We ran GGA-PBEsol on LiFeO3 [R-3] and found that its average electron effective mass is 2.65 mₑ.
When monoclinic Ac4AsPH4Br2 [C2/m] is calculated with GGA-PBEsol, the average electron effective mass is 0.34 mₑ.
When ScSeF [C2/m] is calculated with rSCAN (remark: doubtful), the average electron effective mass is 0.99 mₑ.
We ran HSE06 hybrid DFT on hexagonal SnMoS2Se2 [P-6m2] and found that its average electron effective mass is 0.56 mₑ.
We ran r2SCAN+rVV10 on rhombohedral tantalum vanadium molybdenum oxide (TaV2MoO6) [R3] (remark: doubtful) and found that its average electron effective mass is 1.22 mₑ.
We ran HSE06 hybrid DFT on orthorhombic KMg2InSe2S2 [Fmm2] and found that its average electron effective mass is 0.25 mₑ.
We ran r2SCAN+rVV10 on InMnGaF6 [P312] and found that its average electron effective mass is 0.50 mₑ.
When tetragonal Cd2GeSe4 [I-42m] is calculated with GGA-PBEsol, the average electron effective mass is 0.15 mₑ.
We ran GGA-PBEsol on trigonal Ca3Ga3Ge2SbO14 [P321] and found that its average electron effective mass is 0.38 mₑ.
We ran r2SCAN meta-GGA on rhombohedral sodium strontium tin chloride (Na2SrSnCl6) [R3] and found that its average electron effective mass is 1.35 mₑ.
We ran GGA-PBEsol on monoclinic Sr3NF3 [P2_1/m] and found that its average electron effective mass is 0.44 mₑ.
When tetragonal sodium aluminum hydride (Na2AlH5) [P4/mmm] is calculated with GGA-PBEsol, the average electron effective mass is 0.43 mₑ.
When rhombohedral ordered ZnSe0.2Te0.8 [R3m] is calculated with GGA-PBEsol, the average electron effective mass is 0.10 mₑ.
When orthorhombic TiSiO4 (titanium orthosilicate) [Cmmm] is calculated with HSE06 hybrid DFT, the average electron effective mass is 0.87 mₑ.
We ran HSE06 hybrid DFT on rhombohedral ordered Cd0.25Hg0.75S0.25Te0.75 [R3m] and found that its average electron effective mass is 0.03 mₑ.
We ran DFT-LDA on trigonal cesium yttrium cadmium chloride (CsYCdCl6) [P312] and found that its average electron effective mass is 0.65 mₑ.